Calculated properties

CoPtP in Pnma by r²SCAN => K_0 158 GPa
Y2Co3GaO8 in P-1 by r²SCAN => K_0 155 GPa